Simulation summary

Calculations on CaNb2O3(PO4)2 (C2/c) with r²SCAN yield a √⟨u_a²⟩ of Ca at 298 K of 0.099 Å, an rms displacement u_rms of Ca along [010] at T = 298 K of 0.081 Å, an rms displacement of Ca along c at 298 K of 0.091 Å, a √⟨u_a²⟩ of Nb at 298 K of 0.064 Å, an rms displacement u_rms of Nb along [010] at T = 298 K of 0.067 Å and an rms displacement of Nb along c at 298 K of 0.069 Å.